compound	symmetry	system	functional	volume [Å³/atom]
GaW2	No. 140	-	HSE12s	15.1
La2ScAu	P4mm	-	DFT-PBEsol	26.4
Na2ZnSiTe4	I-4	-	hybrid DFT (HSE06)	33.2
MnPtCu2	I4/mmm	+3% uniaxial strain along [110]	hybrid DFT (HSE06)	13.9